tetragonal Cu4CrSe4 (I-42m), substitutional W on the Cr site, 1 in every 4 substituted by HSE12 => total spin magnetic moment of the cell 8 μ_B, maximum site-projected spin moment 3.276 μ_B
orthorhombic BaH2TeO2F4 (Pmn21), substitutional Bi on the Te site, 1 in every 4 substituted by SCAN+rVV10 => total spin magnetic moment of the cell 1.002 μ_B, maximum site-projected spin moment 0.254 μ_B
Ga4Se3S (C2/m), P substituting for S, 1 in 4 by r2SCAN+D4 (remark: doubtful: the moment doesn't fit the electron count, so bands are partly filled on this k-mesh) => total spin magnetic moment of the cell 0.562 μ_B, maximum site-projected spin moment 0.137 μ_B
monoclinic ordered Mg0.125Zn0.875O (C2), neutral vacancy on the Zn sublattice (site 4 of 4), 32-atom simulation cell by rev-vdW-DF2 (remark: doubtful: the moment doesn't fit the electron count, so bands are partly filled on this k-mesh) => total spin magnetic moment of the cell 1.799 μ_B, maximum site-projected spin moment 0.233 μ_B
monoclinic In3Ga2Al3P8 (Cm), substitutional Ru on the Ga site (site 1 of 2), 1 in every 4 substituted by r2SCAN+D3(BJ) (remark: doubtful) => total spin magnetic moment of the cell 0.333 μ_B, maximum site-projected spin moment 0.150 μ_B
CdP2 (Pna21), Fe substituting for Cd, 1 in 8 by DFT (PBEsol) => total spin magnetic moment of the cell 4 μ_B, maximum site-projected spin moment 2.859 μ_B
L12 CrPt3 (Pm-3m), Sn substituting for Pt, 1 in 24 by HSE03 (remark: doubtful) => total spin magnetic moment of the cell 26.11 μ_B
monoclinic Mg2CdZnO4 (Pm), neutral vacancy on the Cd sublattice (site 2 of 2), 32-atom simulation cell by DFT (r2SCAN) => total spin magnetic moment of the cell 2 μ_B, maximum site-projected spin moment 0.512 μ_B